AgIn2AsS2 [I-4m2] by AFQMC on cohesion (against r2SCAN+rVV10) -> auxiliary-field quantum Monte Carlo correction to the cohesive energy -0.10 eV atom⁻¹
c-zirconium(IV) nitride [I-43d] by AFQMC on cohesion (against r2SCAN) -> auxiliary-field quantum Monte Carlo correction to the cohesive energy 0.24 eV atom⁻¹